| Formula | Space group | System | Functional | Remark | Conduction band minimum below the vacuum level [eV] |
|---|---|---|---|---|---|
| Mg4VO5 (magnesium vanadium oxide) | I4/m | (001) slab, 6.4 Å thick layer | r2SCAN+D3(BJ)-ATM | not the ground state | 1.5 |